## 4H-SiC (P63mc), Si on C's site next to interstitial C, 4H polytype, charge +1, spin 1/2, on the quasi-cubic site of C, about Cs symmetry, nucleus: C with 1 C at 1.43 Å and 3 Si at 1.80 to 1.91 Å, part of the defect and with the most spin
r2SCAN on HSE06 geometries results
remark: this charge is never the stable one
Voronoi atomic spin population ρ: 0.563 electrons

## H-covered Ge(111), neutral N atom on Ge's site, 1.25 nm² cell
r2SCAN+rVV10 results
average N–host bond length in the topmost atomic layer: 2.13 angstrom
d$_{mean}$ of the N–host bonds, N in the 2nd atomic layer: 2.07 angstrom
mean distance from N in the third atomic layer to its bonded host neighbours: 2.11 angstrom
mean N-host bond length in the third subsurface layer: 2.13 angstrom
mean length of the N atom's bonds to the host (in the eighth atomic layer): 2.14 Å
average N bond length to host neighbours in the surface layer, that site's H removed: 1.97 angstrom

## reaction Ru(tmm)(CO)3* → Ru(CO)3* + tmm* on Al/Ru-terminated RuAl(110), tmm: trimethylenemethane
harmonic transition-state theory on RPBE//rev-vdW-DF2 results
remark: DFT didn't follow the whole path
common logarithm of the rate constant of the back reaction in s⁻¹ per site, at 300 °C and unit coverages: 2.6
log10 of the probability of reaction per surface impingement from the gas at 300 °C: -0.8

## interstitial oxygen in amorphous indium zinc oxide (In:Zn = 5:1), where at net charge 0 the defect is a peroxide dumbbell, its two O ends bound to In at 2.12/2.19 Å and 2.18/2.42 Å respectively
HSE06 results
remark: a learned potential made the glass; not checked against measurements, and a related check on crystals missed; a single hole may be bound too weakly; one site in one model
effective correlation energy U_eff: -1.21 eV

## an extra Ta atom in amorphous Hf41Si11N48, relaxed from the largest voids, mean over sites
PBEsol on r2SCAN geometries results
remark: not checked against measurements; a learned potential made the glass
formation energy in the Ta-rich limit (bulk Ta reference): 0.23 eV

## a-In–Ga–Zn–O with cation ratio In:Ga:Zn = 2:1:2, O atom (bonded to 1 Ga and 3 Zn; 3.44 Å from the defect) at interstitial H (charge -1; as a hydroxyl; nearest metals Zn at 2.4 Å, Zn at 2.5 Å, In at 2.7 Å, In at 2.9 Å and In at 3.0 Å)
HSE06 on r2SCAN geometries results
remark: such values missed their lab check; a learned potential made the glass; it may ionize in a larger cell; metals trap two of the electrons, and in HSE06 such forms are almost never as stable as charge +1; includes a lasting rearrangement of the glass; the sign means little, as η is near 1
C_Q(¹⁷O): 2.98 MHz

## wurtzite GaN with Be on 8.33% of the cation sites and Hf on 8.33% of the cation sites, stress-free, one quasi-random Ga40Be4Hf4N48 cell
LDA results
remark: not checked against measurements
ε$_⊥$(0) relative to c at fixed strain: 10.35
static dielectric constant parallel to c at constant strain, ε$_∥$^S: 12.10

## A-lanthanum oxide, (Y$_{\mathrm{La}}$ + O$_{\mathrm{i}}$) complex, charge -1, spin 1/2, about Cs symmetry, nucleus: La with 7 O at 2.28 to 2.77 Å, 4.65 Å from the atom with the most spin
HSE06 results
remark: this charge is never the stable one; the isotropic part lacks core polarization
smallest-magnitude principal value of the HFC tensor A(¹³⁹La): 10.3 MHz
intermediate-magnitude principal value of the ¹³⁹La hyperfine tensor: 10.3 MHz
largest-magnitude principal value of the ¹³⁹La hyperfine tensor: 14.5 MHz

## B1 magnesium oxide, point defect Rh$_{\mathrm{Mg}}$, total magnetic moment 1 μB for q = +2 and 0 μB for q = +1
DD-r2SCAN + one-dimensional multiphonon theory with HSE06 coupling results
remark: the carrier changes its orbital on the way; from an extrapolated curve; other routes probably dominate; such values missed their lab check badly, and real capture can be far faster
direct multiphonon hole capture cross-section at 300 K, charge state +1: 2.8e-22 cm²

## ZrO$_2$ in the polar orthorhombic phase (space group Pca2_1, No. 29) with uncompensated V_O on 3.12% of O sites, (111) film at 0% biaxial strain, Zr32O62 cell, lowest unconstrained path found for polarization reversal in 32 formula units
r2SCAN+rVV10 results
remark: not checked against measurements; a path that begins at a vacancy wasn't tried
polarization reversal barrier: 43.2 meV per formula unit

## amorphous indium zinc oxide with an atomic In:Zn ratio of 1:2, In atom (bonded to 5 O and 1 H; to 5 O without the defect; 1.92 Å from the defect) at interstitial H (charge -1; as H on metal; nearest metals Zn at 1.9 Å, In at 1.9 Å, Zn at 1.9 Å, Zn at 3.2 Å and Zn at 3.2 Å)
LAK on r2SCAN geometries results
remark: such values missed their lab check, which had only other elements; a learned potential made the glass; usually not the lowest form at this charge; includes a lasting rearrangement of the glass
¹¹⁵In NMR quadrupolar coupling parameter C_Q: 280 MHz

## gas-phase oxidative addition Ir(MeCp) + H2S → IrH(MeCp)(SH)
ωB97X-D3(BJ) results
Ir Hirshfeld charge (product): 0.07 e

## Ni(CO)$_4$* on Ni/Si-terminated NiSi(111) precovered with 4.3 I*/nm², slab cell with a surface area of 1.16 nm²
RPBE//rev-vdW-DF2 results
remark: the same calculation in rev-vdW-DF2 missed its lab check on clean surfaces; an adsorbed state may be short-lived; it binds differently on the clean surface
weakening of adsorption relative to the clean surface (positive if weaker): -0.27 eV

## one Cr adatom on free-standing monolayer 1H-MoS$_2$ with two S vacancies, one per face at the closest possible separation, under 6% biaxial tensile strain
rev-vdW-DF2 on r2SCAN+rVV10 geometries results
remark: not checked against measurements; assumes that the spin changes freely; leaving the opening costs more
cross-layer diffusion barrier starting at the landing site: 1.19 eV

## H monomer on Re(0001)
PBEsol results
remark: the same calculation in r2SCAN+rVV10 missed its lab check on barriers
minimum activation energy for surface diffusion by hopping: 0.209 eV

## GaN (wurtzite), Li content 12.5% and P content 12.5% of cation sites, fully relaxed, one Ga$_{36}$Li$_6$P$_6$N$_{48}$ SQS, uniform switching through the layered hexagonal (P6_3/mmc) structure
HSE06 on r2SCAN+rVV10 geometries results
theoretical band gap (at the transition state): 1.67 eV

## amorphous InGaZnO$_4$ with 6.9 OH/nm², band of the skeletal bend at C bonded to three C and N (mixed with the rock of CH3 bonded to C; the highest in wavenumber of 3 such; one mode per cell) at the reacting site before the step O-SiH2(NHtBu)* + H2O → O-SiH2(OH)* + tBuNH2 (earlier: SiH2(NHtBu)2 binds at O-H and loses NHtBu as tBuNH2), 1.2 nm² per periodic cell
rev-vdW-DF2 results
remark: not checked against measurements; one small patch, and a learned potential made the glass
I$_{IR}$ per cell (E ⊥ surface): 0.1 km/mol

## monoclinic hafnium oxide, (C$_{\mathrm{O}}$ + La$_{\mathrm{Hf}}$) complex, 3-fold Hf-coordinated O site, mean distance 2.08 Å, total magnetic moment 1 μB for q = +2 and 2 μB for q = +1, metastable configuration for q = +2
HSE06 results
remark: it has rearranged away from the named sites; one charge is never the lowest (negative U); the host also self-traps holes; such values missed their lab check
spectral width of the emission at T = 0 K (h⁺ capture, initial q = +1): 0.52 eV

## one N atom on free-standing monolayer h-BN with a divacancy
HSE06-D3(BJ) on r2SCAN+rVV10 geometries results
remark: barely checked against measurements
binding energy E$_b$ at the lowest-energy site (with respect to the isolated atom, positive for binding): 6.77 eV
energy relative to ½ N$_2$, at its deepest site: -1.90 eV
change in adsorption energy from the pristine sheet to the deepest site, negative if more strongly bound: -6.57 eV

## Ru2Al3 (I4/mmm), Ga migration by the vacancy mechanism, on Ru's site, paired with a vacancy of Ru, rich limits set by the pure elements or spontaneous vacancies, ignoring other compounds
r2SCAN results
remark: this method missed its lab check; an upper bound; diffusion in real samples may be far faster
diffusion activation energy at the equilibrium vacancy concentration under Ru-rich conditions: 5.58 eV
diffusion activation energy at the equilibrium vacancy concentration under Al-rich conditions: 3.66 eV

## rhombohedral YOF (R-3m), interstitial Cr
r2SCAN with HSE06 band edges results
remark: a lower state may be missing; an unsure finite-size correction
zero-phonon line (ZPL) for electron capture at q = +3: 3.90 eV
E$_{rel}$ (e⁻ capture at q = +3): 2.24 eV
emission bandwidth at 300 K for electron capture by a center of charge +3: 0.90 eV

## MgZnO2 (Pmc21), Co on Zn's site, an ordered alloy
DD-RSH-CAM results
remark: this method missed its lab check on levels
zero-phonon line (ZPL) for electron capture at q = +1: 2.98 eV
E$_{rel}$ (e⁻ capture at q = +1): 1.27 eV
mean energy of the phonons coupled to electron capture by a center of charge +1: 80 meV
lower bound to the Huang-Rhys S factor for electron capture at a centre in charge state +1: 15.9
classical NMP barrier (e⁻ capture, initial charge state +1): 0.58 eV
peak emission energy E$_{em}$ for electron capture at charge +1 (if radiative): 1.71 eV

## hydroxylated α-Al$_2$O$_3$(0001) surface with 15.3 bridging OH groups per nm², surface O atom (bonded to 2 Al, and to Sb of the adsorbate; accepting an H bond from O; 0.1 Å above the adsorbate-free surface's top heavy atom) beside the adsorbed product of the step O-H* + Sb(NMe2)3 → O-Sb(NMe2)2* + HNMe2, 0.73 nm⁻² coverage
PBEsol ΔSCF on r2SCAN+rVV10 geometries results
remark: its lab check passed, but had no case like this; the product may have lower forms; less sure, as electrons probably drifted into a level that the hole pulls down
O 1s core-level binding energy (CLBE, from the surface's pre-adsorption vacuum level, aligned to one measured peak): 534.55 eV
O 1s chemical shift referenced to the substrate's own O 1s line: 0.21 eV

## amorphous indium gallium oxide with an atomic In:Ga ratio of 1:5, Ga atom (bonded to 4 O; 2.53 Å from the defect) at interstitial H (charge +1; as a hydroxyl; nearest metals Ga at 2.4 Å, Ga at 2.5 Å, Ga at 2.7 Å, Ga at 2.7 Å and In at 3.5 Å)
r2SCAN results
remark: such values missed their lab check; a learned potential made the glass; includes a lasting rearrangement of the glass
⁷¹Ga NMR quadrupolar coupling parameter C_Q: -27.4 MHz
η$_Q$: 0.72

## zircon-type hafnium silicate, point defect N$_{\mathrm{O}}$, spin-polarized, total moment 1 μB at charge state +2 and 0 μB at charge state +1, not the lowest-energy structure but a metastable one at charge state +2
r2SCAN results
remark: one charge is never the lowest (negative U); the same atoms are lower as another defect; the spin is unsure; this method missed its lab check
(2+/+) charge transition level above the VBM: 0.19 eV
(2+/+) charge transition level below the CBM: 5.81 eV

## gas-phase protolysis Pt(CH3)2(cod) + HN(CH3)2 → Pt(N(CH3)2)(CH3)(cod) + CH4, cod: 1,5-cyclooctadiene
transition-state theory with Eckart tunneling on PW6B95-D3(BJ)//ωB97X-D3(BJ) results
remark: the same calculation in ωB97M-V missed its lab check on rates
common logarithm of the high-pressure limiting rate coefficient in cm³ molecule⁻¹ s⁻¹ at 100 °C: -37.0
common logarithm of the high-pressure limiting rate coefficient in cm³ molecule⁻¹ s⁻¹ at 200 °C: -32.7
common logarithm of the high-pressure limiting rate coefficient in cm³ molecule⁻¹ s⁻¹ at 300 °C: -29.8
common logarithm of the high-pressure limiting rate coefficient in cm³ molecule⁻¹ s⁻¹ at 400 °C: -27.7

## Ca-doped layered hexagonal ZnO (25% of cation sites, layers held flat), pinned to the wurtzite polymorph's (0001) surface mesh, biaxial in-plane strain of +2%, cation disorder from a single Zn$_{36}$Ca$_{12}$O$_{48}$ SQS
HSE06 on r2SCAN+rVV10 geometries results
remark: this method missed its lab check
theoretical band gap (counting any defect levels): 3.36 eV

## the reaction SiF2I2* → SiFI2* + F* on Mo/Si-terminated tetragonal MoSi2(110)
harmonic transition-state theory on optB88-vdW//rev-vdW-DF2 results
remark: the same calculation in rev-vdW-DF2 missed its lab check on barriers; the barrier may be too low, as DFT didn't follow the whole path
log10 of the forward rate constant in s⁻¹ at 200 °C: 4.2
log10 of the forward rate constant in s⁻¹ at 300 °C: 5.7
log10 of the forward rate constant in s⁻¹ at 400 °C: 6.7
common logarithm of the rate constant of the back reaction in s⁻¹ per site, at 300 °C and unit coverages: 2.5
log10 of the probability of reaction per surface impingement from the gas at 300 °C: 0.0

## reaction Ti(N(CH3)2)2Cl2* → Ti(CH3NCH2)(N(CH3)2)Cl2* + H* on Al-terminated γ-TiAl(110) precovered with 7.3 Cl per nm², slab cell with a surface area of 1.37 nm²
rev-vdW-DF2 results
remark: the layer has a lower arrangement that the search missed; the barrier may be too high, as the path starts above the reactants' lowest state; the surface itself rearranges; counts from the reactant's rearranged layer; the top may be too high, as its layer is in a higher form than the reactant's; the search may have missed a lower arrangement of the layer; may include a further rebuilding of the surface; the layer is metastable; the barrier may be too low, as DFT didn't follow the whole path
C-H separation at the saddle point for the dissociating bond: 1.54 angstrom
modulus of the imaginary harmonic frequency of the transition structure on a rigid slab: 1043 cm-1
Bader charge on the adsorbate in the transition state (net): -1.31 e
ΔE$_{ZPE}$‡ for the forward reaction: -0.11 eV

## quartz (silica) (P3$_2$21), point defect Bi$_{\mathrm{Si}}$, charge 0, spin 1/2, about C1 symmetry, nucleus: Bi with 4 O at 2.02 to 2.11 Å, part of the defect, 2.11 Å from the atom with the most spin
PBEsol on HSE06 geometries results
remark: the isotropic part lacks core polarization
isotropic ²⁰⁹Bi hyperfine coupling a: 19705 MHz
anisotropic ²⁰⁹Bi hyperfine constant b (A∥ = a + 2b): -35.1 MHz

## amorphous indium zinc oxide with an atomic In:Zn ratio of 1:3, O atom (of a hydroxyl; neighbours Zn at 1.91 Å (which has 4 O), In at 2.16 Å (5 O), In at 2.17 Å (6 O); H at 1.073 Å; 1.07 Å from the defect) at interstitial H (charge +1; as a hydroxyl; nearest metals Zn at 2.4 Å, Zn at 2.5 Å, In at 2.6 Å, In at 2.7 Å and In at 2.7 Å)
LAK with a full core hole on r2SCAN geometries results
remark: such values missed their lab check; a learned potential made the glass
E$_{onset}$(with defect) − E$_{onset}$(without defect) for the same atom's O K-edge absorption: 1.72 eV
O K-edge XANES centroid shift (same atom, with defect minus without): 1.40 eV

## amorphous In-Ga-Zn oxide (In:Ga:Zn = 2:1:3), In atom (bonded to 6 O at 2.15 to 2.36 Å), defect-free, quenched sample 4
r2SCAN results
remark: such values missed their lab check, which had only other elements; a learned potential made the glass
¹¹⁵In NMR quadrupolar coupling parameter C_Q: 192 MHz
η$_Q$: 0.62